Computed values

Formula & Symmetry & System & Functional & Remark & Result \\
\hline
Ni$_3$Mn$_2$Si & P6$_3$/mmc, hexagonal & Cu incorporated on the Si sublattice, 1 in 6 & r2SCAN meta-GGA & - & electronic DOS in a window of about ±0.4 eV centered on the Fermi energy 0.500 states/eV per atom; DOS spin polarization near E$_F$ -16.94 %; total magnetization of the cell 52.97 μB; maximum local spin moment 3.975 μB \\
AgMg$_3$Sr$_4$ (110) & P4/mmm, tetragonal & 14.3 Å film & HISS & - & electron work function 2.8 eV \\
TaMo & P4mm & (110) surface, 6.8 Å film & r²SCAN+SOC & - & electron work function 4.7 eV \\
Sn$_3$Ag$_8$ & C2/m, monoclinic & Sb incorporated on the Sn sublattice (next to 11 Ag and 1 Sn), 1 in 9 & vdW-DF & - & electronic DOS in a window of about ±0.4 eV centered on the Fermi energy 0.309 states/eV per atom \\
PtK$_2$Te$_2$ & C2/m, monoclinic & neutral vacant Pt site, 35-atom cell, from the pure elements & TPSS & doubtful: it includes the strain energy of another functional's geometry & formation enthalpy 1.6 eV \\
In$_3$RhMg$_2$ & Pmma, orthorhombic & neutral Mg on the Rh site, 24-atom cell, from the pure elements & DFT (PBEsol) & doubtful & formation enthalpy 2.0 eV \\
GaCo$_2$Y$_2$ & P4/mbm, tetragonal & - & PET-OMat-S (machine-learned potential) & - & G$_H$ 39.29 GPa; E$_{VRH}$ 102.4 GPa; elastic constant C$_{11}$ 135.9 GPa; elastic constant C$_{12}$ 50.39 GPa; elastic constant C$_{13}$ 69.51 GPa; elastic constant C$_{33}$ 132.7 GPa \\
Be$_5$MnTe$_6$ & Cm, monoclinic & - & HSE06 hybrid DFT & - & calculated energy band gap 2.1 eV \\
Pb$_2$SeTe (100) & Pmn2$_1$, orthorhombic & 11.4 Å film & r2SCAN meta-GGA & - & ionization potential 4.8 eV \\
half-Heusler NiTiGe (110) & - & 7.9 Å film & r²SCAN+rVV10 & - & E$_{surf}$ 2.6 J/m² \\
iron distannide & I4/mcm, tetragonal & - & DFT (PBEsol) & not the ground state & magnetic moment per atom 0.4 μB per atom \\
iron dititanate & Cmcm, orthorhombic & - & r²SCAN+rVV10 & - & maximum local spin moment 3.545 μB \\